Compound  Symmetry  Case  Method  Remark  Isotropic ⁹¹Zr HFCC [MHz]
monoclinic zirconium oxide  P21/c, no. 14  Pd on the Zr site (Pd_{Zr}), charge -3, spin 1/2, about C1 symmetry, nucleus: Zr with 7 O at 2.06 to 2.32 Å, 2.93 Å from the atom with the most spin  r2SCAN on HSE06 geometries  hardly checked against measurements for such a metal; the isotropic part is numerically unsure by about 3 MHz; the isotropic part lacks core polarization; in a test radical the isotropic part was over 25% off the all-electron value  2.47